When O on As's site next to interstitial H in zinc-blende AlAs (F-43m) (charge +2, Cs symmetry, atom: the defect's H, with 1 O as neighbours) is calculated with DFT-r2SCAN, the highest local vibrational mode (LVM) frequency with only this atom allowed to move is 3391 cm^-1, the ν̃_E (intermediate-stiffness axis, all other atoms fixed) is 1054 cm^-1 and the Einstein wavenumber along the softest principal axis (all other atoms fixed) is 511 cm^-1.

We ran DFT-HSE06 on a Pt dopant on a Pb site (Pt(Pb)) in Pb2ZrTiO6 (PZT 50/50) (No. 160) (substitutional 3a site bonded to 9 O, mean bond length at the site 2.77 Å, atoms exchanged with the pure elemental phases) (remark: a hybrid suits this metal reservoir poorly; not checked against measurements) and found that its formation energy with the Fermi level at midgap is 2.15 eV, its favored charge state for the Fermi level at the gap center is 0.00 e, its ΔEf(q = +4) with the Fermi energy at the VBM is 0.12 eV, its ΔEf(q = +2) with the Fermi energy at the VBM is 0.49 eV and its ΔEf(q = 0) with the Fermi energy at the VBM is 2.15 eV.